Simulation summary

crystal; case; functional; remark; result
clean Si(001)-2x1; "reaction SiH3Cl(g) → SiH3* + Cl* (dissociative adsorption; the two halves go to facing atoms of two dimer rows) at whichever two nearby dimer atoms give the lowest path (bare Si and bare Si), in-plane supercell area 2.36 nm²"; r2SCAN+rVV10; a state with two lone dangling bonds may have a lower, spin-polarized form; "Si-Si bond length of the newly formed bond in the product 2.35 Å; r(Cl-Si), bond formed, in the product geometry 2.08 Å"
clean Si0.5Ge0.5(001)-2×1; reaction SiH4(g) → SiH3* + H* (dissociative adsorption) at the two atoms of one dimer (bare Si and bare Si), 2.46 nm² cell; r2SCAN+rVV10; one random arrangement of the alloy; "Si-Si bond length of the newly formed bond in the product 2.33 Å; r(H-Si), bond formed, in the product geometry 1.49 Å"
H-covered 4H-SiC(0001) with bilayer steps, apart from the reacting sites; "reaction SiCl4(g) → SiCl3* + Cl* (dissociative adsorption; SiCl3 goes to the Si atom and Cl to the C atom) at an atom of a step's edge and a top atom bonded to it (bare C and bare Si), in-plane supercell area 2.62 nm²"; r2SCAN+rVV10; -; "Si-Si bond length of the newly formed bond in the product 2.43 Å; r(Cl-C), bond formed, in the product geometry 1.83 Å"
clean (2×1)-reconstructed Si0.25Ge0.75(001) under −3.0% epitaxial strain, matched to Si; reaction Si2H6(g) → Si2H5* + H* (dissociative adsorption) at the two atoms of one dimer (bare Si and bare Si), in-plane supercell area 2.36 nm²; r2SCAN+rVV10; one random arrangement of the alloy; "Si-Si bond length of the newly formed bond in the product 2.34 Å; r(H-Si), bond formed, in the product geometry 1.49 Å"